compound & symmetry & system & method & remark & result \\
\hline
IrPd2NiSi4 & Pm & - & GGA-PBEsol & - & mean atomic volume 14 Å³ per atom \\
Cu$_{2}$NiIr & C2/m & (100) biaxial strain, ε = -1% & r²SCAN & - & longest Ni bond length in the first coordination shell 2.611 Å; out-of-plane strain normal to (100) 0.745 % \\
MnAlBSnO$_{6}$ & R3 & - & PBEsol+DMFT & - & largest long-lived d-shell local moment in the paramagnetic state 4.826 μB; max. d-shell μ$_{inst}$ 4.843 μB \\
Li3CrH6 & C2/m & - & GGA-PBEsol & - & ΔH$_{f}$ -0.2 eV per atom \\
ZrLi$_{4}$S$_{4}$ & I$\bar{4}$2m & - & GGA-PBEsol & - & mean atomic volume 21 Å³ per atom \\
InScN$_{2}$ & R$\bar{3}$m & - & GGA-PBEsol & without LO-TO splitting & ω$_{max}$(Γ) 580 cm^-1 \\
NiBiO$_{3}$ & Imma & - & GGA-PBEsol & doubtful & relative energy E$_{rel}$ (reference: R$\bar{3}$c structure) -1.92 meV atom⁻¹ \\
AgK$_{2}$ & P6/mmm & - & r²SCAN & - & a-axis lattice constant 5.859 Å; lattice constant c 3.826 Å; ρ 2.716 g/cm³; ⟨d$_{NN}$⟩ 3.530 Å \\
Bi$_{2}$CuLiO$_{2}$S$_{2}$ & P$\bar{4}$m2 & - & WC & - & CBM effective mass 0.34 m_e \\
Fe$_{2}$WCSn & P4/mmm & (001) biaxial strain, ε = -2% & r2SCAN+rVV10 & - & near-Fermi-level density of states (DOS, window half-width ≈ 0.2 eV) 0.525 states/eV per atom; spin polarization P close to the Fermi level -64.73 %; largest local magnetic moment (spin contribution) 2.134 μB; orbital part of the moment on the most strongly magnetic element 0.073 μB; elastic strain energy 16.14 meV atom⁻¹; average in-plane stress (tensile positive) -10.15 GPa \\
Al$_{5}$W$_{2}$Ti & P4/mmm & [110] axis strained by +1%, remaining dimensions unchanged & GGA-PBEsol & - & near-Fermi-level density of states (DOS, window half-width ≈ 0.2 eV) 0.630 states/eV per atom; elastic strain energy 1.427 meV atom⁻¹; uniaxial tensile stress (negative in compression) 3.036 GPa \\
Bi$_{5}$V$_{2}$O$_{12}$ & C2/m & moments aligned ferromagnetically & HSE12s & - & calculated bandgap energy 0.8 eV \\